Computed values

interstitial Ru in amorphous CaMgSi2O6, charge state +2, averaged over cells; PBEsol on r2SCAN geometries (remark: not checked against measurements; a learned potential made the glass; a lower path may be missing); activation barrier for moving 10 Å from the ground-state site: 2.59 eV
interstitial Ni in amorphous GeSe, charge state 0, averaged over cells; DD-PBE0 on r2SCAN geometries (remark: not checked against measurements; a learned potential made the glass); activation barrier for moving 10 Å from the ground-state site: 1.24 eV